{"compound": "rhombohedral YSb5O12", "space_group": "R-3m, No. 166", "method": "optB88-vdW", "calculated Eg [eV]": 3.19}
{"compound": "cassiterite (SnO2)", "system": "+2% biaxial strain in (001), no Poisson relaxation", "method": "PBEsol+D3(BJ)", "calculated Eg [eV]": 0.28, "expt.": "unstrained SnO2 (rutile, P42/mnm): band gap 3.62 eV (298 K)"}
{"compound": "Sn2S3Se", "space_group": "P3m1", "method": "HSE06@PBE", "calculated Eg [eV]": 1.26}
{"compound": "tetragonal Fe2CoNi", "space_group": "P4/mmm, No. 123", "system": "under biaxial strain of -0.5% in the (001) plane", "method": "DFT-PBE", "calculated Eg [eV]": 0.00}